Computed values

r²SCAN+rVV10//rev-vdW-DF2 predicts that Hf(CH3OH)(MeCp)2(NH2) adsorbed on Hf/N-terminated HfN(100) (remark: the same calculation in rev-vdW-DF2 missed its lab check; some starts fell apart, so it may be short-lived) has a reaction energy of formation from solid hafnium and the gases CH4, H2O, NH3 and H2 of 9.97 eV.
DFT-r2SCAN predicts that Mn substituting for Ni at the Σ5 (210)[001] symmetric tilt grain boundary in NiAl with the CsCl structure (on the most open Ni site of the GB, 1 solute/0.73 nm²) (remark: not checked against measurements) has a solute segregation energy, referenced to a substitutional site in bulk NiAl (negative values favour segregation) of -0.15 eV.
PBEsol ΔSCF on r²SCAN geometries predicts that a complex of a vacancy on the titanium sublattice and a lanthanum atom occupying a strontium lattice site in antiferrodistortive SrTiO3 (charge -3, atom: O with 1 Ti at 1.80 Å, 1 La at 2.51 Å and 3 Sr at 2.52 to 2.84 Å, 2.1 Å from the defect) (remark: such values missed their lab check) has a ΔEB(O 1s) relative to the same site in the perfect lattice of -0.41 eV and an O 1s core-level binding energy shift relative to the average over O sites in the perfect crystal of -0.42 eV.
r²SCAN ΔSCF predicts that a Ti atom (bonded to 5 N at 2.02 to 2.19 Å and 1 Cl at 2.54 Å; bonded to the added Cl; in the electrode's outer plane) at Cl on O's site (2.3 Å into the monoclinic ZrO2(010) from the electrode's outer plane) in a stack of ZrO2 (monoclinic, (010) orientation) between TiN(001) electrode layers (remark: atoms' shifts narrowly missed their lab check; one small model of the interface; the stack has a lower, rebuilt form; includes a wider rearrangement of the stack; the stack's own moments are left out) has a Ti 2p3/2 XPS peak position in binding energy (EF = 0, calibrated to one measured peak) of 454.95 eV and a shift in the titanium 2p binding energy from its average in the interior of the electrode in the structure without the defect of -0.17 eV.
r²SCAN+rVV10 gives vacancy-compensated Y-doped Pca2₁ Hf0.5Zr0.5O2, Y on 12.5% of cation sites and vacancies on 3.12% of O sites ((111) film, +2% biaxial strain, Hf14Zr14Y4O62 SQS cell, homogeneous polarization switching via Pbcm with O crossing the cation planes) (remark: the polar phase is strongly distorted) a volume per cation site (TS) of 34.47 Å3 and a calculated bandgap energy (at the transition state) of 3.70 eV.
DD-PBE0 on HSE06 geometries gives a complex of a sulfur atom occupying a carbon lattice site and a gallium atom occupying a silicon lattice site in 4H-SiC (P6_3mc, No. 186) (4H polytype, charge 0, spin 1/2, on the hexagonal site of C and the hexagonal site of Si, about C1 symmetry, nucleus: Si with 4 C at 1.87 to 1.89 Å, 3.1 Å from the atom with the most spin) (remark: may not be the lowest state of this charge; the cell is far too small for this state; sensitive to the k-mesh) a Voronoi atomic spin population ρ of 0.016 electrons.
r²SCAN+rVV10 predicts that a stepped Al(100) surface with a single Bi adatom at a close-packed step has a nearest-neighbor Al distance at the step foot of 2.88 angstrom and a magnitude of the Hirshfeld-partitioned spin moment at the step foot of 0.00 Bohr magnetons.
DFT-PBEsol predicts that the band of the antisymmetric Si-Cl stretch of Cl bonded to Si (2 modes per cell) at the reacting site after the step O-SiMe3* + SiCl4 → O-SiCl3* + SiMe3Cl (earlier: SiMe3(NMe2) binds at O-H and loses NMe2 as HNMe2) on hydroxylated (101) face of α-cristobalite SiO2 with 4.9 OH nm⁻² present as single silanols (1.6 nm² surface cell) (remark: the product may have lower forms) has a mean internuclear distance r of the bonds taking part in the stretch of 2.031 angstrom.
DFT-r2SCAN predicts that an O atom (bonded to 2 In and 2 Zn; 3.26 Å from the defect) at an O vacancy holding one H (charge -1; as H on metal; the missing O was bonded to 1 In and 3 Zn; nearest metals Zn at 1.7 Å, Zn at 1.9 Å, Zn at 2.0 Å, In at 2.4 Å and Zn at 3.6 Å) in amorphous mixed oxide of indium, gallium and zinc in the atomic proportions 1:1:4 (remark: such values missed their lab check; a learned potential made the glass; it may ionize in a larger cell; metals trap two of the electrons, and in HSE06 such forms are almost never as stable as charge +1; includes a lasting rearrangement of the glass) has a ¹⁷O NMR quadrupolar coupling parameter C_Q of -1.91 MHz and an EFG asymmetry parameter η of 0.50.
PBE0-D3(BJ)//ωB97X-D3(BJ) predicts that the gas-phase dissociation MnCp(CO)(N2) → Mn(CO)(N2) + Cp (remark: not checked against measurements; a ground state's spin is unsure) has a bond dissociation energy at 0 K of 3.22 eV.
r²SCAN+rVV10 predicts that one triplet O2 molecule in amorphous SiO_x (x = 1.75) in a supercell of composition Si40O70 (at one cell's bottleneck, in a ring of 7 Si and 7 O atoms, centred 1.99 Å from the nearest atom of the undisturbed glass, closest contact O to O 2.49 Å) (remark: not checked against measurements; the glass is a bond-switching model; the search can miss sites where the gas takes an electron or reacts) has a permeation activation energy EP (maximum along the most favorable pathway through the glass, measured from the free gas) of 0.69 eV, a diffusion energy barrier ΔE_diff (top of the easiest pathway through the glass, with the lowest-energy site as zero) of 1.00 eV and a ZPE correction to the permeation barrier of 0.05 eV.
HSE06 on r²SCAN geometries predicts that a Ga atom (bonded to 4 O; 3.62 Å from the defect) at an O vacancy (charge +2; the missing O was bonded to 2 Ga and 1 Zn; nearest metals Ga at 2.3 Å, Zn at 2.4 Å, Ga at 2.6 Å, Ga at 3.5 Å and Ga at 3.6 Å) in amorphous mixed oxide of indium, gallium and zinc in the atomic proportions 1:4:1 (remark: such values missed their lab check; a learned potential made the glass) has a nuclear quadrupole coupling constant C_Q of ⁷¹Ga of 7.4 MHz.
HSE06 on r²SCAN geometries gives Tl-doped GaAs (F-43m, 6.9×10²⁰ cm⁻³, 3.12% of Ga sites substituted) (periodic dopants in the neutral charge state, lattice vectors of the r2SCAN-relaxed undoped host, spin-orbit effects omitted) (remark: this method missed its lab check) a calculated dopant-induced band-gap change ΔEg between host-derived band edges of -0.042 eV.
optB88-vdW//rev-vdW-DF2 gives Al(C2H5)2Cl adspecies on the Al termination of Al3Ta(110) (remark: the same calculation in rev-vdW-DF2 missed its lab check on binding energies; some starts fell apart, so it may be short-lived) a harmonic ΔG_ads at 300 °C, 10 Pa of -0.02 eV and a harmonic ΔG_ads at 400 °C, 10 Pa of 0.26 eV.
HSE06 on r²SCAN geometries predicts that an O atom (bonded to 2 In and 2 Ga; 2.75 Å from the defect) at an O vacancy holding two H (charge +2; as one H on metal and a hydroxyl; the missing O was bonded to 2 In and 1 Ga; nearest metals Ga at 1.8 Å, In at 2.3 Å, In at 2.9 Å, In at 3.7 Å and Ga at 3.7 Å) in amorphous In-Ga-O with In:Ga = 1:1 (remark: such values missed their lab check; a learned potential made the glass) has a ¹⁷O NMR quadrupolar coupling parameter C_Q of -3.09 MHz.
r²SCAN+rVV10 gives a free-standing fluorite (Fm-3m) CeO2(111) slab with 6 cation layers (1 × 2 lateral supercell, no passivation, Gd_Ce ×2 and V_O ×1 per 102 Å² cell, dopants in the outermost cation plane) (remark: this method missed its lab check) a segregation energy relative to the film center (negative if favorable) of -0.096 eV per Gd.
r²SCAN+rVV10//rev-vdW-DF2 gives IrCp(CO)2 adsorbed on Ir(211) precovered with 7.7 CO per nm² (1.82 nm² cell) (remark: the same calculation in rev-vdW-DF2 missed its lab check on clean surfaces; an adsorbate's ring lies on the surface, and has nearly left its metal; an adsorbed state may be short-lived) an adsorption energy (negative values indicate binding) of -3.61 eV.
DFT-r2SCAN gives Ag self-diffusion in bulk fcc Ag (remark: this method missed its lab check) a Q (formation + migration) of 1.45 eV.
DD-PBE0 on HSE06 geometries gives a complex of a lithium atom occupying a gallium lattice site and an aluminum atom occupying a gallium lattice site in α-GaN (charge 0, spin 1, about C1 symmetry, nucleus: Ga with 4 N at 1.92 to 1.94 Å, 1.94 Å from the atom with the most spin) a CQ(⁶⁹Ga) of 12.5 MHz and a Voronoi atomic spin population ρ of -0.005 electrons.
DFT-r2SCAN gives an In atom (bonded to 5 O; to 6 O without the defect; 3.12 Å from the defect) at two interstitial H from a split H2 (charge 0; as one H on metal and a hydroxyl; the metals nearest to either H are In at 1.7 Å, Ga at 2.5 Å, In at 2.7 Å, In at 2.8 Å and In at 3.0 Å) in amorphous In-Ga-O with In:Ga = 2:1 (remark: not checked against measurements; a learned potential made the glass; with the core hole its sign may differ) an initial-state In 1s core-level binding energy shift relative to the In average in the defect-free film of 0.43 eV and a defect-induced initial-state shift in the In 1s binding energy of the same atom of -0.02 eV.
DFT-r2SCAN predicts that H_i in the interfacial region of HfO2 on Ge(001) (interface 2, HfO2 against the lower (001) face of Ge, 2.3 Å into the Ge, bonded to 2 Ge when charged +1, to 1 Ge when charged -1) (remark: one site in one model; a metastable level in HSE06; the same calculation in HSE06 missed its lab check) has an E(+1/0) − EV, with EV of Ge of 0.20 eV.
HISS gives W on Hf's site next to interstitial H in HfZrO4 (Pc) (net spin 2 μB at charge -1 and 1 μB at charge -2, in a metastable form at charge -1) (remark: the host also self-traps holes; such values missed their lab check) a PL FWHM (0 K, hole capture, initial charge -2) of 0.49 eV.
DD-PBE0 on HSE06 geometries predicts that a complex of a nitrogen atom occupying an oxygen lattice site and an aluminum atom occupying a zirconium lattice site in baddeleyite (ZrO2) (charge +3, spin 1/2, on the O site with 3 Zr at a mean 2.09 Å, about C1 symmetry, nucleus: Zr with 7 O at 2.07 to 2.31 Å, 3.23 Å from the atom with the most spin) has a CQ(⁹¹Zr) of -45.1 MHz and a Voronoi atomic spin population ρ of 0.012 electrons.
HSE06 at r²SCAN's lattice predicts that a complex of a carbon atom occupying an oxygen lattice site and a carbon atom occupying an oxygen lattice site in ferroelectric orthorhombic HfO2 (net charge -2, O site (CN = 3) + O site (CN = 4), symmetry C1) has a d(C–C) at the defect of 1.532 angstrom.